The (100) facet of trirutile ZnTa2O6 (9.5 Å thick layer) was studied in vdW-DF3-opt2 (remark: doubtful: it includes the strain energy of another functional's geometry), where its surface energy γ equals 1.17 J/m2.
The (110) surface of IrCo4 [I4/m] (7.9 Å film) was studied in r2SCAN, where its surface energy γ equals 2.52 J/m2.
Within MACE-MPA-0 (machine-learned potential), the (11-20) facet of VPd2Au [R3m, #160] (6.9 Å thick layer) is found to have a surface energy γ of 1.38 J/m2.
Within PET-OMat-S (machine-learned potential), the (110) facet of Fe3CoPt4 [P4/mmm, #123] (7.6 Å thick layer) is found to have a surface energy γ of 2.18 J/m2.
The (11-20) facet of RbGdO2 [R-3m, #166] (3.5 Å thick layer) was studied in LDA (remark: doubtful: it includes the strain energy of another functional's geometry), where its surface energy γ equals 0.85 J/m2.
The (010) facet of Cs2PbSbH [P2_1/m, #11] (9.3 Å thick layer) was studied in PBEsol+D3(BJ) (remark: doubtful: it includes the strain energy of another functional's geometry), where its surface energy γ equals 0.51 J/m2.
The (11-20) facet of Al2BPAs2 [P3m1, #156] (7.5 Å thick layer) was studied in PBEsol, where its surface energy γ equals 0.49 J/m2.
The (010) facet of Ta2NbAsP2 [Amm2, #38] (19.9 Å thick layer) was studied in r2SCAN+D3(BJ)-ATM, where its surface energy γ equals 2.96 J/m2.
Within PBEsol, the (001) facet of TiMoSi4 [C2/m, #12] (7.1 Å thick layer) is found to have a surface energy γ of 1.44 J/m2.
Within r2SCAN, the (010) surface of SrCuInSe3 [P21/m] (8.1 Å film) is found to have a surface energy γ of 0.43 J/m2.
Within PET-MAD-S 1.6+D3(BJ) (machine-learned potential), the (100) facet of HgZn4S3Se2 [Imm2, #44] (3.9 Å thick layer) is found to have a surface energy γ of 0.48 J/m2.
Within PBEsol, the (100) facet of LaCuCoP2 [I-4m2, #119] (7.9 Å thick layer) is found to have a surface energy γ of 1.28 J/m2.
The (11-20) facet of Ti2VMoC4 [R3m, #160] (7.5 Å thick layer) was studied in MACE-MPA-0 (machine-learned potential), where its surface energy γ equals 2.73 J/m2.
Within r2SCAN, the (10-10) surface of Ta5Mo [P-3m1] (4.0 Å film) is found to have a surface energy γ of 3.00 J/m2.
The (311) facet of β1-Ni3Si (5.2 Å thick layer) was studied in HSE06 (remark: doubtful: it includes the strain energy of another functional's geometry), where its surface energy γ equals 2.32 J/m2.
Within r2SCAN, the (100) facet of IrCuZnGa [I-4m2, #119] (7.6 Å thick layer) is found to have a surface energy γ of 1.59 J/m2.
Within MACE-MPA-0 (machine-learned potential), the (11-20) facet of NbInS2 [P-6m2, #187] (6.6 Å thick layer) is found to have a surface energy γ of 0.96 J/m2.
Within HSE06, the (010) facet of SrSbS2I [P2_1/m, #11] (7.9 Å thick layer) (remark: doubtful: it includes the strain energy of another functional's geometry) is found to have a surface energy γ of 0.25 J/m2.
The (11-20) surface of Li2Ba2PSb [P-6m2] (4.7 Å film) was studied in PET-OMat-S (machine-learned potential), where its surface energy γ equals 0.45 J/m2.
Within r2SCAN, the (100) facet of Cs2AsF5 [I4mm, #107] (6.6 Å thick layer) is found to have a surface energy γ of 0.18 J/m2.
Within SevenNet-0 (machine-learned potential), the (110) facet of TiMoSn [I4/mmm, #139] (4.4 Å thick layer) is found to have a surface energy γ of 1.27 J/m2.
The (010) surface of ScZrZn2 [Cmcm] (14.0 Å film) was studied in BEEF-vdW (remark: doubtful: it includes the strain energy of another functional's geometry), where its surface energy γ equals 1.50 J/m2.
The (100) facet of Co2Pd2Ni5 [C2/m, #12] (15.4 Å thick layer) was studied in HSE06 (remark: doubtful: it includes the strain energy of another functional's geometry), where its surface energy γ equals 1.60 J/m2.
Within HSE06, the (110) facet of FeIr8 [I4/mmm, #139] (11.4 Å thick layer) (remark: doubtful: it includes the strain energy of another functional's geometry) is found to have a surface energy γ of 3.16 J/m2.
The (100) facet of SmNi2Ge2 [I4/mmm, #139] (4.1 Å thick layer) was studied in HSE06 (remark: doubtful: it includes the strain energy of another functional's geometry), where its surface energy γ equals 1.22 J/m2.
The (100) facet of Nb2Pd [I4/mcm, #140] (6.3 Å thick layer) was studied in BEEF-vdW (remark: doubtful: it includes the strain energy of another functional's geometry), where its surface energy γ equals 1.90 J/m2.
Within SevenNet-0+D3(BJ) (machine-learned potential), the (110) facet of CsBr2 [I4/mmm, #139] (10.3 Å thick layer) is found to have a surface energy γ of 0.12 J/m2.
Within r2SCAN+D3(BJ)-ATM, the (010) surface of Ca2Zn3In [Cm] (4.5 Å film) is found to have a surface energy γ of 1.03 J/m2.
Within HSE06, the (0001) facet of CrSi2-type NbGe2 (13.5 Å thick layer) (remark: doubtful: it includes the strain energy of another functional's geometry) is found to have a surface energy γ of 2.05 J/m2.
The (100) surface of SrZn3 [Pmmn] (10.7 Å film) was studied in PBEsol, where its surface energy γ equals 0.87 J/m2.
Within HSE06, the (100) facet of BaZn2AlGe [I4mm, #107] (8.9 Å thick layer) (remark: doubtful: it includes the strain energy of another functional's geometry) is found to have a surface energy γ of 0.81 J/m2.
Within r2SCAN+D3(BJ)-ATM, the (110) facet of zircon-type ScVO4 [I4_1/amd, #141] (9.6 Å thick layer) (remark: doubtful: it includes the strain energy of another functional's geometry) is found to have a surface energy γ of 1.01 J/m2.